Computed values

Within r2SCAN meta-GGA, the (001) surface of MgCuAl2 [Cmcm] (3.5 Å film) is found to have an electronic density of states near the Fermi level (within about 0.2 eV) of 0.704 states/eV per atom. Within DFT (PBEsol), a thin (101)-oriented layer of WSi2 (ca. 9 Å thick, outermost silicon exchanged for germanium) is found to have an electronic density of states near the Fermi level (within about 0.2 eV) of 0.426 states/eV per atom. CoNiCu [Imm2] was studied in DFT (PBEsol), where its electronic density of states near the Fermi level (within about 0.2 eV) equals 1.241 states/eV per atom, its average electron speed at the Fermi level equals 2.247 10⁵ m/s, its spin polarisation of the electronic states near the Fermi level equals -73.85 % and its maximum local spin moment equals 1.689 μ_B. AgCuAl2 [R3m] was studied in DFT (PBE), where its electronic density of states near the Fermi level (within about 0.2 eV) equals 0.296 states/eV per atom and its average electron speed at the Fermi level equals 8.106 10⁵ m/s. rock-salt SnSb [Fm-3m] was studied in DFT (PBE) (remark: doubtful), where its electronic density of states near the Fermi level (within about 0.2 eV) equals 0.433 states/eV per atom. Within DFT (PBE), BaIn4(100) surface [I4/mmm] (film 4.9 angstroms in thickness) is found to have an electronic density of states near the Fermi level (within about 0.2 eV) of 0.783 states/eV per atom. Within DFT (PBE), MoP(11-20) surface [P-6m2] (film 11.3 angstroms in thickness) is found to have an electronic density of states near the Fermi level (within about 0.2 eV) of 0.740 states/eV per atom. Within DFT (PBE), L12 PdCu3(111) surface [Pm-3m] (film 8.6 angstroms in thickness) is found to have an electronic density of states near the Fermi level (within about 0.2 eV) of 0.322 states/eV per atom. Within LDA (VWN), a two-dimensional structure of 1T-TiSe2 (1-layer) is found to have an electronic density of states near the Fermi level (within about 0.2 eV) of 0.319 states/eV per atom. Within DFT (PBEsol), Ta2WMo2 [C2/m] is found to have an electronic density of states near the Fermi level (within about 0.2 eV) of 0.497 states/eV per atom. The (110) surface of RuCoAl2 [P4/mmm] (10.3 Å film) was studied in DFT (PBEsol), where its electronic density of states near the Fermi level (within about 0.2 eV) equals 0.799 states/eV per atom. rocksalt NbC(001) surface [Fm-3m] (film 17.9 angstroms in thickness) was studied in DFT (PBE), where its electronic density of states near the Fermi level (within about 0.2 eV) equals 0.392 states/eV per atom. LiRuGa2(110) surface [Fm-3m] (film 8.6 angstroms in thickness) was studied in r2SCAN meta-GGA, where its electronic density of states near the Fermi level (within about 0.2 eV) equals 0.371 states/eV per atom. Within DFT (PBEsol), Fe2Si(001) surface [I4/mmm] (film 13.2 angstroms in thickness) is found to have an electronic density of states near the Fermi level (within about 0.2 eV) of 0.926 states/eV per atom, a spin polarisation of the electronic states near the Fermi level of -20.46 % and a maximum local spin moment of 2.191 μ_B. TiPdGe [P-62m] was studied in DFT (PBE) (remark: doubtful), where its electronic density of states near the Fermi level (within about 0.2 eV) equals 0.499 states/eV per atom. AuIn(110) surface [P4/mmm] (film 15.6 angstroms in thickness) was studied in DFT (PBEsol) (remark: doubtful), where its electronic density of states near the Fermi level (within about 0.2 eV) equals 0.306 states/eV per atom. fluorite-type PtAl2 [Fm-3m] was studied in DFT (PBE), where its electronic density of states near the Fermi level (within about 0.2 eV) equals 0.394 states/eV per atom and its average electron speed at the Fermi level equals 9.879 10⁵ m/s. Within DFT (PBE), a two-dimensional structure of PdNb2S3Se3 [Cm] (1-layer) is found to have an electronic density of states near the Fermi level (within about 0.2 eV) of 0.173 states/eV per atom. Ti2GeSi3(001) surface [P2/c] (film 8.6 angstroms in thickness) was studied in r2SCAN meta-GGA, where its electronic density of states near the Fermi level (within about 0.2 eV) equals 0.610 states/eV per atom. A thin (11-20)-oriented layer of MoC (ca. 7 Å thick, outermost carbon exchanged for phosphorus) was studied in DFT-LDA, where its electronic density of states near the Fermi level (within about 0.2 eV) equals 0.582 states/eV per atom. A two-dimensional structure of FeCl2 [R-3m] (2-layer) was studied in DFT-LDA, where its electronic density of states near the Fermi level (within about 0.2 eV) equals 0.834 states/eV per atom, its spin polarisation of the electronic states near the Fermi level equals -100 % and its maximum local spin moment equals 3.482 μ_B. Co(111) surface [Fm-3m] (film 16.0 angstroms in thickness) was studied in DFT (PBEsol), where its electronic density of states near the Fermi level (within about 0.2 eV) equals 0.990 states/eV per atom, its spin polarisation of the electronic states near the Fermi level equals -69.28 % and its maximum local spin moment equals 1.808 μ_B. Within r2SCAN meta-GGA, PtAuIn4 [R-3m] is found to have an electronic density of states near the Fermi level (within about 0.2 eV) of 0.350 states/eV per atom. rutile WO2 [P42/mnm] was studied in WC, where its electronic density of states near the Fermi level (within about 0.2 eV) equals 0.291 states/eV per atom. NbReSi(10-10) surface [P-62m] (film 5.9 angstroms in thickness) was studied in r2SCAN meta-GGA, where its electronic density of states near the Fermi level (within about 0.2 eV) equals 0.867 states/eV per atom. Within RPBE, Si2GeSn [P3m1] (remark: doubtful) is found to have an electronic density of states near the Fermi level (within about 0.2 eV) of 0.039 states/eV per atom. Within r2SCAN meta-GGA, MoCo(101) surface [P4/mmm] (film 12.8 angstroms in thickness) is found to have an electronic density of states near the Fermi level (within about 0.2 eV) of 0.897 states/eV per atom. TiWC [P3m1] was studied in DFT-LDA, where its electronic density of states near the Fermi level (within about 0.2 eV) equals 0.369 states/eV per atom and its average electron speed at the Fermi level equals 2.157 10⁵ m/s. FeSb2(001) surface [Pnnm] (film 8.3 angstroms in thickness) was studied in DFT (PBE), where its electronic density of states near the Fermi level (within about 0.2 eV) equals 0.917 states/eV per atom, its spin polarisation of the electronic states near the Fermi level equals -36.36 % and its maximum local spin moment equals 2.291 μ_B. Within DFT (PBEsol), TaP(11-20) surface [P-6m2] (film 9.9 angstroms in thickness) is found to have an electronic density of states near the Fermi level (within about 0.2 eV) of 0.474 states/eV per atom. Within r2SCAN meta-GGA, LaTiGe2(001) surface [Cmcm] (film 8.3 angstroms in thickness) is found to have an electronic density of states near the Fermi level (within about 0.2 eV) of 0.993 states/eV per atom. Within DFT (PBE), a thin (11-20)-oriented layer of BaSi2 (~10 Å thick) is found to have an electronic density of states near the Fermi level (within about 0.2 eV) of 0.304 states/eV per atom.